{"formula": "Mg2ZnTe3", "sg": "I-4m2", "xc": "PBEsol", "calculated density [g cm⁻³]": 4.363, "nearest-neighbor distance averaged over all atoms [Å]": 2.716, "cell length a [Å]": 4.444, "unit-cell parameter c [Å]": 19.15, "average Mg-site bond length (4 nearest neighbors) [Å]": 2.776}
{"formula": "Ga2InN2Sb", "sg": "No. 156", "xc": "PBEsol", "calculated density [g cm⁻³]": 6.677, "nearest-neighbor distance averaged over all atoms [Å]": 2.119, "cell length a [Å]": 3.178, "unit-cell parameter c [Å]": 11.49, "average N-site bond length (4 nearest neighbors) [Å]": 1.981}